With r²SCAN+rVV10, we obtain for the reaction Zr(NMe2)4 → Zr(NMe2)3* + NMe2* (with further changes of bonds; Zr(NMe2)4 = tetrakis(dimethylamido)zirconium) on Cu$_{2}$O(100) slab with 5.6 bridge-bonded OH per nm² (native Cu oxide model) (surface cell area 1.43 nm²) (remark: not checked against measurements; other bonds change too) an energy of the adsorbed products relative to the separated reactants, with surface annealing of -2.19 eV.
Calculations on a B-for-Si substitution ($\mathrm{B_{Si}}$) in quartz (SiO$_{2}$) [P3$_{2}$21] (charge 0, spin 1/2, about C1 symmetry, nucleus: Si with 4 O at 1.61 Å, 4.14 Å from the atom with the most spin) with PBEsol on HSE06 geometries yield a N↑ − N↓ in the atom's Voronoi cell of 0.001 electrons.
Calculations on an O atom (bonded to 2 In and 1 Ga at 1.85 to 2.12 Å) in a-InGaO (In:Ga = 1:1) (undefected host, quenched structure no. 1) with r²SCAN with semicore states (remark: such values missed their lab check; a learned potential made the glass) yield an electric quadrupole coupling constant C_Q of the O-17 nucleus of 6.12 MHz.
With optB88-vdW//rev-vdW-DF2, we obtain for the reaction CH3N(C)CH2CNC* → CH3N(C)CH2C* + CN* on Ni(111) (remark: not checked against measurements) an energy change of the surface reaction, each species adsorbed on its own of -0.38 eV.
With r2SCAN, we obtain for a periodically ordered alloy containing 1 Ti_Si per 16 Si lattice sites in Si [Fd$\bar{3}$m] (neutral Si$_{15}$Ti supercell, space group F$\bar{4}$3m, (111)[11$\bar{2}$] shear, all other stress components relaxed) a separation of the neighboring silicon atoms pulled apart most when sheared to 17.5% strain of 2.411 angstrom, a separation of the neighboring silicon atoms pulled apart most when sheared to 19.2% strain of 2.419 angstrom, a separation of the neighboring silicon atoms pulled apart most when sheared to 20.1% strain of 2.423 angstrom and a separation of the neighboring silicon atoms pulled apart most when sheared to 20.6% strain of 2.425 angstrom.
Calculations on an O atom (bonded to 3 Ga; to 1 In and 3 Ga without the defect; 2.54 Å from the defect) at an O vacancy (charge +2; the missing O was bonded to 2 Ga and 1 Zn; nearest metals Ga at 1.8 Å, Zn at 2.0 Å, Ga at 2.1 Å, Ga at 3.3 Å and Ga at 3.7 Å) in reduced-density amorphous InGaZnO$_{4}$ (ρ = 5.53 g cm⁻³) with LAK on r²SCAN geometries (remark: such values missed their lab check; a learned potential made the glass; the sign means little, as η is near 1) yield an electric quadrupole coupling constant C_Q of the O-17 nucleus of -4.75 MHz.
Calculations on gaseous SnF3I (name: trifluoroiodotin) with r²SCAN-D4//ωB97X-D3(BJ) (remark: not checked against measurements; probably a little low, as the bonds to iodine come out too short) yield an electron affinity (vertical) of 1.51 eV and a vertical detachment energy (VDE) of the anion of 3.63 eV.
With PBE0-D3(BJ)//ωB97X-D3(BJ), we obtain for the gas-phase reaction e + RuBr$_{2}$(CO)$_{3}$ → CO⁺ + RuBr$_{2}$(CO)$_{2}$ + 2e (remark: not checked against measurements) a thermochemical threshold E$_{th}$(0 K) of 15.37 eV.
With rev-vdW-DF2 with HSE06 band edges, we obtain for an As-for-Mg substitution ($\mathrm{As_{Mg}}$) in rutile MgF$_{2}$ (μ$_{i}$ = μ$_{i}$(pure element) for every species) (remark: not checked against measurements) a midgap formation energy of 6.61 eV and a ground-state defect charge for E$_{F}$ − E$_{V}$ = E$_{g}$/2 of 1 e.
With optB88-vdW//rev-vdW-DF2, we obtain for SiHF$_{2}$(a) → SiF$_{2}$(a) + H(a) on the Ir(111) facet (remark: the same calculation in rev-vdW-DF2 missed its lab check; the saddle is mainly another motion than the bond's breaking) an intrinsic activation energy of the surface step, from the adsorbed reactant of 0.07 eV.
Calculations on the gas-phase dissociative electron attachment e⁻ + PMe2(iPr) → PMe2 + iPr⁻ with CCSD(T)//ωB97X-D3(BJ) (remark: not checked against measurements) yield a thermochemical threshold E$_{th}$(0 K) of 3.18 eV.
Calculations on gaseous TiF4(NH3) (name: amminetetrafluorotitanium) with ωB97X-D3(BJ) yield a Hirshfeld charge of the titanium atom of 0.70 e, a Hirshfeld partial charge on each fluorine atom of -0.24 e and a sum of Hirshfeld atomic charges over the NH3 ligand of 0.27 e.
With r²SCAN+rVV10, we obtain for the reaction HfCp2Me2 → Hf(C5H5)2Me* + Me* (HfCp2Me2 = bis(cyclopentadienyl)dimethylhafnium) on bare Cu(111) (0.88 nm² cell) a d$_{TS}$(Hf–C) of the bond cleaved in the reaction of 2.75 angstrom and a lower bound on the imaginary frequency of the transition state of 26 cm^-1.
Calculations on the etch step (*N)(*O)2Si(NH2) + HF(g) + H2O(g) → (*N)(*O)2SiF + H2O(g) + NH3(g) (HF replacing NH2, with H2O as the proton's relay) on amorphous Si2N2O with 1.7 NH2, 3.4 OH and 3.4 NH per nm² (at the Si that starts bonded to O at 1.63, O at 1.64, N at 1.71 and N at 1.72 Å, whose 1.71 Å bond breaks, 1.18 nm² cell) with RPBE//r²SCAN+rVV10 (remark: not checked against measurements; one patch of a glass that a learned potential made; one site of one small amorphous model; the surface is metastable, as it has a lower form) yield a co-adsorption energy of the two reactant molecules (negative if bound) of -0.74 eV.
With ωB97M-V//ωB97X-D3(BJ), we obtain for the gas-phase dissociative electron attachment e⁻ + Nb(NtBu)Br3 → Nb(NtBu)Br2⁻ + Br (remark: not checked against measurements) a thermochemical threshold E$_{th}$(0 K) of 1.90 eV.
Calculations on Ru(C$_{2}$H$_{5}$)Cl(CO)$_{3}$(ads) → RuCl(CO)$_{3}$(ads) + C$_{2}$H$_{5}$(ads) on Ru(0001) with harmonic transition-state theory on optB88-vdW//rev-vdW-DF2 (remark: the same calculation in rev-vdW-DF2 missed its lab check on barriers; a ligand is bound by another atom than usual; only an estimate, as no saddle converged) yield a log10 of the forward rate coefficient in s⁻¹ at 200 °C of -1.1, a log10 of the forward rate coefficient in s⁻¹ at 300 °C of 1.5 and a log10 of the forward rate coefficient in s⁻¹ at 400 °C of 3.3.
With transition-state theory on optB88-vdW//r²SCAN+rVV10, we obtain for bis(acetylacetonato)dioxomolybdenum adsorbed on a full inhibitor layer of acetic acid (bound by AcOH + NH2* → C2H3O2* + NH3; 4.3 per nm²), less one molecule per cell, on a-Si$_{3}$N$_{4}$ with 4.3 NH$_{2}$/nm² and 4.3 NH/nm² (1.16 nm² slab cell, gas phase at 10 Pa) (remark: not checked against measurements; crowded by its periodic images; one patch of a glass that a learned potential made; the slab has a lower form; with estimated vibrations) a log10 of the equilibrium fractional coverage by the intact molecule at 250 °C, ignoring reactions of -2.7.
With r²SCAN+rVV10, we obtain for orthorhombic antipolar Hf$_{0.5}$Zr$_{0.5}$O$_{2}$ (space group No. 61, Pbca) containing aluminum on 12.5% of its cation sites and charge-balancing oxygen vacancies on 3.12% of its O sites (fully relaxed Hf$_{14}$Zr$_{14}$Al$_{4}$O$_{62}$ supercell, one special quasi-random structure) (remark: not checked against measurements) a shortest edge length of the pseudo-cubic unit cell of 4.980 angstrom, an intermediate edge length of the pseudocubic cell of 5.034 angstrom and a longest edge of the pseudocubic cell of 5.179 angstrom.
With LAK on r²SCAN geometries, we obtain for an O atom (bonded to 3 In; to 3 In and 1 Ga without the defect; 2.76 Å from the defect) at interstitial H (charge +1; as a hydroxyl; nearest metals In at 2.6 Å, In at 2.6 Å, In at 2.7 Å, Ga at 2.8 Å and Ga at 2.9 Å) in a-In–Ga–Zn–O with cation ratio In:Ga:Zn = 3:1:2 (remark: such values missed their lab check; a learned potential made the glass) an electric quadrupole coupling constant C_Q of the O-17 nucleus of 3.27 MHz.
With rev-vdW-DF2, we obtain for cyclo[CCHCHCHCHCH] on Si-terminated tetragonal WSi$_{2}$(112) a shortest adsorbate-to-substrate C–Si bond distance of 1.89 angstrom and a length of the longest C-C bond within the adsorbed species of 1.41 angstrom.
With r²SCAN+rVV10, we obtain for boron-doped GaN, hexagonal BN-like polymorph with planarity enforced, 4.17% cation-site doping (epitaxial constraint: wurtzite-phase (0001), biaxial strain -3%, single quasirandom configuration, Ga$_{46}$B$_{2}$N$_{48}$) an average Bader charge per Ga atom of 1.65 e, an average Bader charge per B atom of 2.28 e and an average Bader charge per N atom of -1.68 e.
With r²SCAN+rVV10, we obtain for SiMe2(NMe2)2 adsorbed on bare bixbyite In2O3(111) (coverage 0.56 per nm², intact) an adsorption-induced deformation energy of the surface of 0.26 eV, an adsorbate preparation energy of 0.82 eV, an interaction energy of adsorbate and substrate frozen in their adsorbed geometries of -2.94 eV and an E$_{ads}$,nl (nonlocal dispersion part of the adsorption energy) of -0.81 eV.
Calculations on C40 VSi$_{2}$ [P6$_{2}$22] (r²SCAN geometry) with LAK + Boltzmann transport with a constant relaxation time (remark: the same calculation in r2SCAN missed its lab check on Hall coefficients for a constant mean free path) yield an ordinary Hall coefficient for B ∥ a and ω$_{cτ}$ ≪ 1 at 295 K (R$_{H}$ < 0 for electrons) of -3.40 ×10⁻¹⁰ m³/C, a low-field ordinary R$_{H}$ (295 K, H ∥ c) of 2.21 ×10⁻¹⁰ m³/C and a directionally averaged low-field Hall coefficient R$_{0}$ at T = 295 K of -1.53 ×10⁻¹⁰ m³/C.
Calculations on tricarbonyl(trimethylenemethane)ruthenium adsorbed on a full inhibitor layer of ethanol (bound by EtOH + OH* → C2H5O* + H2O; 5.9 per nm²), less one molecule per cell, on amorphous HfO$_{2}$ with 6.7 OH/nm² (surface cell area 1.19 nm²) with optB88-vdW//r²SCAN+rVV10 (remark: not checked against measurements; one patch of a glass that a learned potential made) yield a molecular adsorption energy (negative if bound) of -0.81 eV.
With transition-state theory on rev-vdW-DF2//r²SCAN+rVV10, we obtain for the reaction OH* + BuSH → SBu* + H2O (BuSH = butanethiol) on hydroxylated rutile SnO2(110), with 4.7 terminal OH and 4.7 bridging OH per nm² (1.29 nm² slab cell, gas phase at 10 Pa) (remark: this method missed its lab check on sticking probabilities; sensitive to the slab's thickness) a log10(r$_{net}$ / s⁻¹) per site at 150 °C, competing reactions neglected of -8.8, a log10(r$_{net}$ / s⁻¹) per site at 250 °C, competing reactions neglected of -7.4, a log10(r$_{net}$ / s⁻¹) per site at 350 °C, competing reactions neglected of -6.5 and a log10(r$_{net}$ / s⁻¹) per site at 450 °C, competing reactions neglected of -5.8.
Calculations on the gas-phase reaction Nb(NtBu)(OiPr)3 → Nb(NtBu)H(OiPr)2 + Me2CO with transition-state theory on ωB97M(2)//PBE0-D3(BJ) (remark: not checked against measurements; the saddle lies below the separated products) yield a log10 of the first-order rate coefficient at the high-pressure limit, in s⁻¹, at 200 °C of -6.4, a log10 of the first-order rate coefficient at the high-pressure limit, in s⁻¹, at 300 °C of -2.8 and a log10 of the first-order rate coefficient at the high-pressure limit, in s⁻¹, at 400 °C of -0.3.
Calculations on EtI adsorbed on bare β-Mo2N(001) (coverage 0.69 per nm², intact) with rev-vdW-DF2 (remark: the surface is metastable, as it has a lower form; at best metastable, as a reacted form is lower in r2SCAN+rVV10) yield a shortest I(adsorbate)-Mo(surface) bond length of 2.87 angstrom.
With HSE06, we obtain for a vacancy of Ga next to interstitial H in β-Ga2O3 [C2/m] (charge -1, spin 1/2, on the Ga site with 4 O at a mean 1.84 Å, about Cs symmetry, nucleus: Ga with 4 O at 1.83 to 1.87 Å, 3.24 Å from the atom with the most spin, mean of 2 alike) (remark: the isotropic part lacks core polarization) a ⁶⁹Ga A-tensor eigenvalue of least magnitude of -2.24 MHz, a ⁶⁹Ga principal hyperfine coupling constant (second largest in magnitude) of -3.37 MHz and a ⁶⁹Ga principal hyperfine coupling constant (largest in magnitude) of -3.61 MHz.
With rev-vdW-DF2, we obtain for the reaction TiH(N(CH3)2)2Cl* + H* → Ti(N(CH3)2)2Cl* + H2* on Al-terminated γ-TiAl(110) (remark: the saddle is only one stage's, and another may be higher; DFT didn't follow the whole path) a titanium-hydrogen distance in the activated complex (bond being broken) of 1.82 angstrom, a r‡(H–H), forming bond of 1.16 angstrom, a transition-state imaginary-mode wavenumber with immobile slab atoms, sign dropped of 852 cm^-1, a Bader charge on the adsorbate in the transition state (net) of -1.63 e and a ZPE correction to E$_{a}$,fwd of -0.02 eV.
Calculations on an isolated pair of neutral C and P atoms (lowest electronic state found, relative to the separate atoms) with scalar-relativistic Hartree-Fock (remark: not checked against measurements) yield an interatomic potential energy U(r) at r = 1.3 Å of 0.071 eV and an interatomic potential energy U(r) at r = 1.4 Å of -1.817 eV.
With r²SCAN+SOC, we obtain for cubic In2 Pt1 [Fm$\bar{3}$m] (r²SCAN geometry) a resistivity–mean free path product, constant-λ approximation of 9.79 ×10⁻¹⁶ Ω m².
With r²SCAN+rVV10, we obtain for polar orthorhombic (Pca21) HfO2 with Al on 6.25% of the cation sites and compensating vacancies on 1.56% of the O sites (clamped to the polar phase's (111) plane at +1% biaxial strain, in its own lowest orientation, one quasi-random Hf30Al2O63 cell) an average Bader charge per Al atom of 2.59 e, an average Bader charge per Hf atom of 2.73 e and an average Bader charge per O atom of -1.38 e.